DFT results

We ran DD-PBE0 on HSE06 geometries on a complex of Ta at the Zr position and Sr at the Zr position in monoclinic zirconia in P2₁/c (charge 0, spin 1/2, about C1 symmetry, nucleus: Zr with 7 O at 2.04 to 2.24 Å, 3.13 Å from the atom with the most spin) (remark: this charge is never the stable one; the isotropic part lacks core polarization) and found that its axial hyperfine parameter b of ⁹¹Zr (defined by A∥ = a + 2b) is 0.16 MHz.
When La on Hf's site next to W on Hf's site in HfZrO4 in Pc (polar orthorhombic phase, Hf and Zr in alternate (001) planes, charge -2, spin 3/2, about C1 symmetry, nucleus: Zr with 7 O at 2.08 to 2.22 Å, 3.43 Å from the atom with the most spin) is calculated with HSE (remark: hardly checked against measurements for such a metal; the isotropic part lacks core polarization), the axial hyperfine parameter b of ⁹¹Zr (defined by A∥ = a + 2b) is -0.35 MHz.
When a complex of Zr at the Si position and Ge at the Si position in α-quartz silica in P3₂21 (charge -1, spin 1/2, about C1 symmetry, nucleus: Zr with 5 O at 1.92 to 2.57 Å, part of the defect, 3.15 Å from the atom with the most spin) is calculated with r2SCAN on HSE06 geometries (remark: a lower, rearranged state exists; the isotropic part lacks core polarization; in a test radical the isotropic part was over 25% off the all-electron value), the axial hyperfine parameter b of ⁹¹Zr (defined by A∥ = a + 2b) is -0.31 MHz.
We ran HSE on Al on Si's site next to F on O's site in ZrSiO4 in I41/amd (charge -1, spin 1/2, about Cs symmetry, nucleus: Zr with 7 O at 2.16 to 2.34 Å and 1 F at 2.25 Å, with the most spin) (remark: hardly checked against measurements for such a metal; the orbital term is left out, and may be large; the isotropic part lacks core polarization) and found that its axial hyperfine parameter b of ⁹¹Zr (defined by A∥ = a + 2b) is 27.9 MHz.
When a complex of Zr at the Al position and F at the O position in sapphire (alumina) (charge -1, spin 1/2, about C1 symmetry, nucleus: Zr with 5 O at 2.06 to 2.37 Å and 1 F at 2.11 Å, part of the defect and with the most spin) is calculated with r2SCAN on HSE06 geometries (remark: hardly checked against measurements for such a metal; the orbital term is left out, and may be large; the isotropic part lacks core polarization; in a test radical the isotropic part was over 25% off the all-electron value), the axial hyperfine parameter b of ⁹¹Zr (defined by A∥ = a + 2b) is 20.4 MHz.
We ran HSE on W on Hf's site next to Zr on Hf's site in monoclinic HfO2 in P21/c (charge +1, spin 1/2, about C1 symmetry, nucleus: Zr with 7 O at 2.04 to 2.29 Å, part of the defect, 3.45 Å from the atom with the most spin) (remark: hardly checked against measurements for such a metal; the isotropic part lacks core polarization) and found that its axial hyperfine parameter b of ⁹¹Zr (defined by A∥ = a + 2b) is -0.22 MHz.